Computed values

a ferroelectric o-phase (Pca21) Hf0.5Zr0.5O2 (001) layer between two grounded Mo (110) contacts (8 cation planes thick, ordered alloy, bcc Mo strained to fit the film, abrupt single-domain model, polarization counted from cubic fluorite, with Mg in place of all the outermost cations and 1 O removed for each outermost cation at its top interface, polarized toward the top interface) was studied in r²SCAN+rVV10 (remark: not checked against measurements; the film became distorted at an interface), where its out-of-plane polarization in the film's middle as a share of the bulk's equals 110 %.